Calculated properties

## Y4N2Te2S in C2/m, conduction electrons
HSE06 with spin–orbit coupling results
absolute Seebeck coefficient S(T = 300 K) at doping level N = 1e+18 cm⁻³: -552 uV/K
absolute Seebeck coefficient S(T = 300 K) at doping level N = 1e+19 cm⁻³: -355 uV/K
absolute Seebeck coefficient S(T = 300 K) at doping level N = 1e+20 cm⁻³: -171 uV/K
absolute Seebeck coefficient S(T = 300 K) at doping level N = 1e+21 cm⁻³: -30 uV/K

## C15b MgCu4Sn
PBEsol with spin–orbit coupling results
λep: 0.14
partial λ of the lowest three phonon branches relative to λ_tot: 34 %
SC transition temperature (Tc): 0.00 K
Tc (anisotropic): 0.00 K
electronic specific heat coefficient γ including electron-phonon enhancement: 2.5 mJ/(K² mol of formula units)
DOS at EF summed over both spin channels: 0.15 per eV per atom

## MgAs2Te4 in R-3m
r2SCAN+rVV10 results
V/N: 27.9 Å³/atom

## CaYCuTe3 in P21/m
r2SCAN with spin–orbit coupling results
remark: The undoped crystal's own electrons and holes change the coefficient by 10 μV/K or more up to 10¹⁸ per cm³ at 600 K and up to 10¹⁹ at 900 K, and the second set's often at heavier doping and lower temperature too. Those values, of which some even have their sign reversed, hang on the gap, and on giving electrons and holes the same relaxation time. r2SCAN usually makes a gap too narrow. HSE06 gives these bands a gap of 0.91 eV
σ/τ (undoped, best-conducting axis, 300 K): 0.00021 ×10¹⁸ per Ω m s
σ/τ (undoped, best-conducting axis, 600 K): 0.081 ×10¹⁸ per Ω m s
σ/τ (undoped, best-conducting axis, 900 K): 0.71 ×10¹⁸ per Ω m s
undoped electrical conductivity normalised by relaxation time τ (second principal axis, 300 K): 0.00011 ×10¹⁸ per Ω m s
undoped electrical conductivity normalised by relaxation time τ (second principal axis, 600 K): 0.042 ×10¹⁸ per Ω m s
undoped electrical conductivity normalised by relaxation time τ (second principal axis, 900 K): 0.38 ×10¹⁸ per Ω m s

## Ga2Te2S in Imm2, electrons
HSE06 with spin–orbit coupling results
(PF/τ)_max (300 K, abs(S) ≥ 100 μV/K): 7.5 ×10¹⁰ W/(m K² s)
(PF/τ)_max (600 K, abs(S) ≥ 100 μV/K): 57 ×10¹⁰ W/(m K² s)

## BiScO3 in C2/c, electrons
r2SCAN with spin–orbit coupling results
absolute Seebeck coefficient S(T = 600 K) at doping level N = 1e+18 cm⁻³: -532 uV/K
absolute Seebeck coefficient S(T = 600 K) at doping level N = 1e+19 cm⁻³: -336 uV/K
absolute Seebeck coefficient S(T = 600 K) at doping level N = 1e+20 cm⁻³: -157 uV/K
absolute Seebeck coefficient S(T = 600 K) at doping level N = 1e+21 cm⁻³: -62 uV/K

## YAlSe3 in Pm
r2SCAN+rVV10 and r2SCAN results
largest longitudinal piezoelectric stress constant: 0.27 C m⁻²
maximum d33 over all directions: 11.4 pC/N
maximum piezoelectric strain constant in shear: 19.7 pC/N
magnitude of the hydrostatic piezoelectric coefficient dh: 5.7 pC/N
effective g33 along the optimum direction: 92.0 mV m/N
largest squared electromechanical coupling coefficient for thickness vibration: 1.5 %

## TbH2Br in R-3m
r2SCAN+rVV10 and r2SCAN results
Fröhlich coupling constant α for electrons: 1.06
e⁻ polaron binding energy: 87 meV
electron polaron mass: 0.83 m_e
hole–LO-phonon Fröhlich coupling αh: 0.722
h⁺ polaron binding energy: 58 meV
effective mass of the hole polaron: 0.33 m_e

## Rb3NaBe2F8 in P-3m1, electrons
r2SCAN with spin–orbit coupling results
(S²σ/τ)_max at T = 300 K: 3.0 ×10¹⁰ W/(m K² s)
(S²σ/τ)_max at T = 600 K: 8.5 ×10¹⁰ W/(m K² s)
(S²σ/τ)_max at T = 900 K: 16 ×10¹⁰ W/(m K² s)

## Hg3H2As2O8 in C2/c
r2SCAN+rVV10 results
remark: without LO-TO splitting
maximum zone-center phonon frequency (no LO-TO splitting): 2618 cm^-1

## CaRu2As2 in I4/mmm
r²SCAN results
average frequency weighted by the Ca partial VDOS: 146 cm^-1
average frequency weighted by the Ru partial VDOS: 180 cm^-1
average frequency weighted by the As partial VDOS: 202 cm^-1

## Zr2FeNiSb2 in R3m
r²SCAN results
percent a-axis strain at 1% volumetric strain: 0.33
Δc/c (%) per 1% ΔV/V: 0.33